DFT results

| Formula | System | Functional | Remark | Desorption energy of the etching product [eV] |
|---|---|---|---|---|
| SnF₄(001) | reaction Sn(OH)* + 3 F* → Sn vacancy + SnF3(OH)(g) at a top Sn atom (originally bonded to 6 F), 1.65 nm² cell | HSE06-D3(BJ)//r2SCAN+rVV10 | not checked against measurements | 4.31 |
| NiCl₂(101̄4) with a single extra NiCl₂ formula unit | reaction Ni(C2H5)2* → Ni(C2H5)2(g) at the added Ni atom (originally bonded to 4 Cl), 1.44 nm² cell | HSE06-D3(BJ)//r2SCAN+rVV10 | not checked against measurements | 1.27 |
| α-PdCl2(110) | reaction Pd(OH)* + Cl* → Pd vacancy + PdCl(OH)(g) at a top Pd atom (originally bonded to 4 Cl), 1.55 nm² cell | HSE06-D3(BJ)//r2SCAN+rVV10 | not checked against measurements; another spin state is close in energy | 5.48 |
| fluorinated anatase TiO₂(101) at 10.3 F/nm² | reaction Ti(HCOO)4* → Ti vacancy + Ti(HCOO)4(g) at a top Ti atom (originally bonded to 4 O and 2 F), 1.16 nm² cell | rev-vdW-DF2//r2SCAN+rVV10 | not checked against measurements | 3.04 |